Computed values

Within r2SCAN meta-GGA, Ni diffusion along the Σ5 (001) twist grain boundary in fcc Cu (remark: this method missed its lab check; may depend on the cell's width) is found to have a Ni interstitial/interstitialcy migration energy, [310] direction of 0.31 eV and a Ni interstitial/interstitialcy migration energy, [-130] direction of 0.31 eV.